When the Nb-Ni-Cu-Al compound NbNiCuAl [F-43m] is calculated with mBEEF, the formation enthalpy is -0.35 eV atom⁻¹.
When InAl3NP2As [Pm] is calculated with GGA-PBEsol, the formation enthalpy is -0.43 eV atom⁻¹.
We ran PBEsol+D3(BJ) on SnCdAsSb [I2_12_12_1] (remark: doubtful: it includes the strain energy of another functional's geometry) and found that its formation enthalpy is 0.06 eV atom⁻¹.
When Sc2Se2Te [R-3m] is calculated with r2SCAN+SOC (remark: doubtful: it includes the strain energy of another functional's geometry), the formation enthalpy is -1.72 eV atom⁻¹.
We ran GGA-PBEsol on niobium iron phosphide (NbFeP) [F-43m] and found that its formation enthalpy is -0.80 eV atom⁻¹.
We ran r²SCAN on cesium lithium iridium bromide (Cs2LiIrBr6) [P-3m1] and found that its formation enthalpy is -1.49 eV atom⁻¹.
We ran GGA-PBEsol on BiMg2SbO6 [R-3] and found that its formation enthalpy is -1.95 eV atom⁻¹.
We ran PET-MAD-S 1.6 (machine-learned potential) on the Ta-Mo-Pt compound TaMo2Pt [Ama2] and found that its formation enthalpy is -0.26 eV atom⁻¹.
We ran r²SCAN on K3HF2 [Immm] and found that its formation enthalpy is -2.04 eV atom⁻¹.
We ran TPSS on Na4Au2PBi [Amm2] and found that its formation enthalpy is -0.39 eV atom⁻¹.
We ran r²SCAN on Cd3HgS3Te [R3m] and found that its formation enthalpy is -0.61 eV atom⁻¹.
We ran HSE06 on titanium niobium vanadium silicide (Ti4NbVSi4) [P4/m] and found that its formation enthalpy is -0.82 eV atom⁻¹.
When SnCdRbKCl6 [R3] is calculated with r²SCAN, the formation enthalpy is -1.66 eV atom⁻¹.
When the Fe-Sn-Pb compound Fe6SnPb5 [Imm2] is calculated with SevenNet-l3i5 (machine-learned potential), the formation enthalpy is 0.27 eV atom⁻¹.
When lanthanum manganese silicide (LaMnSi2) [Cmcm] is calculated with SOGGA, the formation enthalpy is -0.70 eV atom⁻¹.
We ran GGA-PBEsol on the Ta-Nb-Ru-Co compound TaNbRu3Co3 [P4mm] and found that its formation enthalpy is -0.18 eV atom⁻¹.
We ran r2SCAN+D3(BJ)-ATM on SrBiBS4 [C2/m] (remark: doubtful: it includes the strain energy of another functional's geometry) and found that its formation enthalpy is -1.13 eV atom⁻¹.
We ran PET-MAD-S 1.6 (machine-learned potential) on the Zr-Bi compound Zr2Bi [I4/mmm] and found that its formation enthalpy is -0.42 eV atom⁻¹.
When the Zr-Au-Ga compound ZrAu2Ga [I4/mmm] is calculated with HSE06 (remark: doubtful: it includes the strain energy of another functional's geometry), the formation enthalpy is -0.46 eV atom⁻¹.
When ScZrBi [I4/mmm] is calculated with AM05, the formation enthalpy is -0.53 eV atom⁻¹.
When zinc indium germanide (ZnInGe3) [Cm] is calculated with optB88-vdW (remark: doubtful: it includes the strain energy of another functional's geometry), the formation enthalpy is 0.17 eV atom⁻¹.
When scandium zirconium phosphide (ScZrP2) [R-3m] is calculated with RPA@r2SCAN, the formation enthalpy is -1.55 eV atom⁻¹.
We ran HSE06 on BaSb [C2/m] (remark: doubtful: it includes the strain energy of another functional's geometry) and found that its formation enthalpy is -1.10 eV atom⁻¹.
We ran MACE-MPA-0 (machine-learned potential) on the Ta-V-Fe-Ga compound TaVFe4Ga2 [I4/mmm] and found that its formation enthalpy is -0.17 eV atom⁻¹.
We ran PBEsol+D3(BJ) on Ga4As3Bi [P-43m] and found that its formation enthalpy is -0.13 eV atom⁻¹.
We ran GGA-PBEsol on the Gd-Ir-Pt compound GdIr3Pt2 [P6/mmm] and found that its formation enthalpy is -0.44 eV atom⁻¹.
We ran GGA-PBEsol on Ge3C [P3m1] and found that its formation enthalpy is 1.00 eV atom⁻¹.
We ran r²SCAN on the Hf-Sn compound HfSn2 [I4/mcm] and found that its formation enthalpy is -0.13 eV atom⁻¹.
When the Mg-Au-Cu compound Mg3Au2Cu [Cmmm] is calculated with r2SCAN+rVV10, the formation enthalpy is -0.40 eV atom⁻¹.
We ran SevenNet-l3i5 (machine-learned potential) on the Mg-La-Cu-Zn compound MgLaCuZn [F-43m] and found that its formation enthalpy is -0.26 eV atom⁻¹.
When the Hf-Mn-Au compound HfMnAu4 [C2/m] is calculated with LDA (remark: doubtful: it includes the strain energy of another functional's geometry), the formation enthalpy is -0.25 eV atom⁻¹.
When the Sr-Ir-Au compound Sr4IrAu [P4/mmm] is calculated with PET-OMat-S (machine-learned potential), the formation enthalpy is -0.36 eV atom⁻¹.